DFT results

the Mg<sub>3</sub>ScNi<sub>4</sub>(110) surface (space group P4/mmm) (10.9 Å thick layer) was studied in HSE, where its electronic density of states near the Fermi level (within about 0.2 eV) equals 0.348 states/eV per atom. Measurements on AlP (F-43m) find a band gap of 2.41 eV (zincblende, 300 K, indirect). B3 aluminium phosphide was studied in HSE, where its calculated largest energy gap near the Fermi level equals 2.355 eV and its calculated energy gap between occupied and unoccupied states equals 2.355 eV.